Formula	Symmetry	Theory	Remark	Result
Ni2AgF6	#136	r2SCAN+U	-	nearest neighbours (Ni–F) 1.97 Å; nearest neighbours (Ag–F) 2.10 Å
Cr2NiO4	#46	r2SCAN+U	-	electron effective mass 8.20 m_e
MnFe4Zn	P-3m1	r2SCAN meta-GGA	metallic, and in good metals electrons carry most of the heat	bulk over shear modulus 2.46; longitudinal sound speed 5.10 km/s; transverse sound speed 2.62 km/s; mean sound speed 2.93 km/s; Debye temperature 378 K; minimum lattice thermal conductivity 1.1 W/(m K)
Nb12Li11O36	#1	r2SCAN meta-GGA	-	mean Bader basin volume (Li) 3.1 Å³; mean Bader basin volume (Nb) 9.1 Å³; mean Bader basin volume (O) 13.8 Å³
InZnNiSc	#216	r2SCAN meta-GGA	-	electrons per atom (filled shells, Sc 3d) 2.2; band centre from the Fermi level (filled shells, Sc 3d) -1.94 eV; electrons per atom (filled shells, Ni 3d) 9.0; band centre from the Fermi level (filled shells, Ni 3d) -1.55 eV; electrons per atom (filled shells, Zn 3d) 9.9; band centre from the Fermi level (filled shells, Zn 3d) -7.85 eV
InZn2Ca4	#166	r2SCAN meta-GGA	-	quadrupole coupling size (In) 12.4 MHz; highest NQR line (In) 2.07 MHz
AlAuLu	#189	r2SCAN meta-GGA	-	bulk modulus 111 GPa
Na2CeMnS4	Imma	r2SCAN meta-GGA	-	electron mass (along b) 8.6 m_e